r2SCAN gives cubic LiNa2N in Fm-3m, #225 a ΔH_f of 0.33 eV atom⁻¹.
r2SCAN predicts that rhombohedral Ti2CrLiO6 in R3, #146 has a rigidity modulus of 97 GPa and a tensile modulus of 245 GPa.
r2SCAN+U predicts that monoclinic CoNiLa2O6 in P21/c, #14 has a mass per unit volume of 7.11 g/cm3 and an E_hull (compound itself excluded from the hull) of -13 meV/atom.
an independent-particle absorption spectrum (r2SCAN, shifted to HSE06's gap) gives orthorhombic TiCu2K2Se4 in P222, #16 (gap: HSE06, wavelength: 589, thickness: 500) a calculated optical absorption edge minus bandgap of 0.48 eV, a spread of the absorption onset energy E_onset between polarisations of 0.12 eV, an absorption coefficient at 589 nm of 0.00 per μm, a theoretical maximum solar cell efficiency for a film 500 nm thick of 13.2 %, a RI at 589 nm of 2.83 and a birefringence Δn at 589 nm of 0.480.